Calculated properties

A defect pair of H in an interstitial position and vanadium replacing Si in 4H-SiC (P6_3mc) (4H polytype, charge -2, spin 1, on the quasi-cubic site of Si, about Cs symmetry, nucleus: V with 1 H at 1.70 Å and 4 C at 2.05 to 2.10 Å, part of the defect and with the most spin) was studied in r²SCAN on HSE06 geometries (remark: transition-metal guests' couplings missed their lab check; the orbital term is left out, and may be large), where its Fermi contact contribution to the ⁵¹V hyperfine coupling equals -26.7 MHz and its vanadium-51 axial hyperfine parameter b (with A∥ = a + 2b) equals 9.08 MHz.